Computed values

With r2SCAN+U, we obtain for Fr₂NiMnF₆ (R3m, rhombohedral) a TCW of -56 K, a bandwidth of spin-wave excitations of 21 meV, a spin-wave stiffness of 80 meV Å² and an exchange stiffness constant Aex of 0.37 pJ/m. Calculations on BaMn₂Bi₂ (I4/mmm, tetragonal) with r2SCAN yield a TCW of -1500 K and a maximum spin-wave velocity of 27 km/s. With r2SCAN+U, we obtain for Ba₂CrO₃Cl (P4/nmm, tetragonal) a TCW of 12 K. With r2SCAN+U+rVV10, we obtain for Co₅MnO₁₂ (C2/m, monoclinic) a TCW of -9.2 K.